Simulation summary

According to ωB97M-V/SMD//B3LYP-D4 with 12 explicit outer waters, aqueous [Al(C3H2O4)(OH)(H2O)3] (octahedral, singlet, ligand bound by 2 carboxyl O; ligand, in any protonation state: malonate) has a sum of IAO charges on the outer-shell water molecules of 0.11 e.
According to r2SCAN-D4//ωB97X-D3(BJ), the gas-phase dissociative electron attachment e⁻ + RhMeCl2 → RhCl2⁻ + CH3 (remark: not checked against measurements; a ground state's spin is unsure) has a thermochemical threshold at 0 K of -1.07 eV.
According to scalar-relativistic r2SCAN, the isolated neutral Se–Tl diatomic system (lowest-energy electronic solution found, head-on encounter, energy as E<sub>CM</sub>) (remark: not checked against measurements; lacks spin-orbit coupling, which matters here) has a distance of closest approach r<sub>0</sub> at E = 1 eV of 1.912 angstrom, a distance of closest approach r<sub>0</sub> at E = 3 eV of 1.833 angstrom, a distance of closest approach r<sub>0</sub> at E = 10 eV of 1.666 angstrom, a distance of closest approach r<sub>0</sub> at E = 30 eV of 1.451 angstrom and a distance of closest approach r<sub>0</sub> at E = 100 eV of 1.184 angstrom.
According to rev-vdW-DF2, adsorbed Co(CH<sub>2</sub>CHCH<sub>2</sub>)(CO) on Si-terminated CoSi<sub>2</sub>(111) has a d<sub>min</sub>(Co–Si), adsorbate Co to surface Si of 2.30 angstrom, a shortest adsorbate-surface Co-Co bond length of 2.45 angstrom, a d<sub>min</sub>(C–Si), adsorbate C to surface Si of 1.92 angstrom, a d<sub>min</sub>(C–Co), adsorbate C to surface Co of 1.94 angstrom, a longest intra-adsorbate Co-C bond length of 2.15 angstrom and a longest C–C bond in the adsorbed species of 1.50 angstrom.
According to harmonic transition-state theory on optB88-vdW//rev-vdW-DF2, CH<sub>3</sub>CH* → CH<sub>3</sub>C* + H* on the N-terminated ε-TaN(10-11) surface (remark: the same calculation in rev-vdW-DF2 missed its lab check on barriers) has a log10(k<sub>f</sub>/s⁻¹) at 200 °C of 10.0, a log10(k<sub>f</sub>/s⁻¹) at 300 °C of 10.6, a log10(k<sub>f</sub>/s⁻¹) at 400 °C of 11.0 and a base-10 logarithm of the per-site reverse rate constant in s⁻¹ at 300 °C and unit coverages of 3.2.
According to r2SCAN+rVV10, the reaction C4H7O2* → C4H7O* + O* at a full inhibitor layer of butanoic acid (bound by nPrCOOH → C4H7O2* + ½ H2; 6.3 per nm²) on clean (0001) surface of ruthenium (1.57 nm² supercell) (remark: this method missed its lab check on layers' densities and losses) has an activation energy barrier of 1.57 eV.
At the ωB97M(2)//PBE0-D3(BJ) level, the gas-phase reaction GaMe(OH)2 → GaMe(OH) + OH (remark: not checked against measurements) shows a bond dissociation enthalpy at 298 K of 443.2 kJ mol⁻¹.
According to r2SCAN+rVV10 + transition-state theory with a kT/h prefactor, an In dangling bond (backed by two As and two O) near the interface of Al2O3 on In-terminated InAs(001) (1.0 Å into the InAs from interface 1, the upper cation-terminated (001) face of InAs against Al2O3, total charge 0, reaction: In• + H2 → In-H + H) (remark: one path at one site in one model; the released atom ends up bonded, not free; may include a change elsewhere in the stack; a carrier stays in the bands, so the reacting atoms have another charge; not checked against measurements) has a log10(k<sub>f</sub>/s⁻¹) with zero-point energy correction at 125 °C of -8.9, a log10(k<sub>f</sub>/s⁻¹) with zero-point energy correction at 400 °C of 0.2, a log10(k<sub>reverse</sub> [s⁻¹]) at 125 °C, incl. ZPE of 5.2 and a log10(k<sub>reverse</sub> [s⁻¹]) at 400 °C, incl. ZPE of 8.6.
At the ωB97M-V//ωB97X-D3(BJ) level, gaseous Mo(CF3)F4 (name: tetrafluoro(trifluoromethyl)molybdenum) (remark: not checked against measurements) shows an IE_ad (rearranged cation structure) of 9.06 eV.
At the r2SCAN-D4//ωB97X-D3(BJ) level, the gas-phase dissociative ionization e⁻ + GeH3Me → GeH2Me + H⁺ + 2 e⁻ (remark: not checked against measurements) shows a thermochemical threshold at 0 K of 17.09 eV.
At the PBE0-D3(BJ)/SMD//B3LYP-D4 level, the aqueous cleavage of the Ge-Ge bond of GeH(OH)2-GeH3 (a cluster model of germanium) by OH⁻ (3 further explicit waters, etchant at 1 mol/L, associative path) (remark: this method missed its lab check) shows a ΔG<sub>PC</sub> relative to isolated reactants (T = 25 °C) of 6.0 kJ mol⁻¹.
According to transition-state theory on r2SCAN-D4//PBE0-D3(BJ), the gas-phase reaction ZrI4 + NH3 → ZrI3(NH2) + HI (remark: not checked against measurements; the saddle lies below the separated products; the barrier from the reactants' complex may be much higher) has a log10 of the rate per molecule in s⁻¹ at a co-reactant partial pressure of 100 Pa and 200 °C of -3.5, a log10 of the rate per molecule in s⁻¹ at a co-reactant partial pressure of 100 Pa and 300 °C of -2.3 and a log10 of the rate per molecule in s⁻¹ at a co-reactant partial pressure of 100 Pa and 400 °C of -1.4.